Simulation summary

Formula  Space group  Method  Silver phonon band centre [cm-1]  Lanthanum phonon band centre [cm-1]  Gallium phonon band centre [cm-1]  Selenium phonon band centre [cm-1]
AgGaLa2Se5  Cmc2_1  r²SCAN+rVV10  66  102  168  136